Computed values

Formula  Symmetry  Case  Theory  Remark  Result
Fm-3m SrF2(111) on Pm-3m SrZrO3(100), fit 3  -  -  r²SCAN+rVV10 with HSE06 band edges  -  valence band discontinuity ΔE_v (positive if higher in the film) -3.44 eV; conduction band discontinuity ΔE_c (positive if higher in the film) 0.781 eV
ZrReSi  P-62m  dilute Ni solute  r2SCAN  -  E_sol(Ni_Si) 0.94 eV; ΔH_sol(Ni on Si site) at saturation 1.64 eV; volume change per Ni atom substituting for Si -0.2 Å³
amorphous Al0.5Si0.5O1.27N0.32 on 4H-SiC  -  -  dielectric-dependent PBE0  a learned potential made the glass  calculated energy gap of the insulator 6.89 eV
WSe2(0001)/BaPdS2(010) interface  -  -  r²SCAN+rVV10  -  work per unit area to separate the interface into two free surfaces 0.423 J m-2; minimum distance across the interface d_min 3.43 angstrom; interfacial dipole shift 0.594 eV
SrF2(111)/BaS3(100) interface, lattice match 2  -  -  r²SCAN+rVV10  -  work per unit area to separate the interface into two free surfaces 0.480 J m-2; minimum distance across the interface d_min 2.65 angstrom; interfacial dipole shift -0.936 eV
SiTe2(0001)/hexagonal BN(0001) interface, lattice match 2  -  -  r²SCAN+rVV10  -  minimum distance across the interface d_min 3.66 angstrom; interfacial dipole shift 0.263 eV
P42/mnm MgF2(100) on P42/mnm GeO2(100), fit 3  -  -  r²SCAN+rVV10  -  work per unit area to separate the interface into two free surfaces 0.180 J m-2; minimum distance across the interface d_min 2.70 angstrom; interfacial dipole shift -0.0291 eV
F-43m CdS(110) on P-4m2 AlGaAs2(100) [zincblende (110)]  -  -  r²SCAN+rVV10 with HSE06 band edges  -  valence band discontinuity ΔE_v (positive if higher in the film) -1.33 eV; conduction band discontinuity ΔE_c (positive if higher in the film) -0.970 eV
Hf3ZnN(111) slab  Pm-3m  -  r2SCAN  -  work function Φ 4.45 eV
MgF2(100)/Ag2SiO3(011) interface  -  -  r²SCAN+rVV10  -  work per unit area to separate the interface into two free surfaces 0.753 J m-2; minimum distance across the interface d_min 2.12 angstrom; interfacial dipole shift 2.16 eV
PtGa2 on Ge(001)  -  -  r2SCAN  -  interfacial energy σ 0.798 J m-2
bilayer Nb4Co2PdSe12  -  -  r²SCAN+rVV10  this method failed a lab check: work of separation  energy per unit area required to separate the layers 0.351 J m-2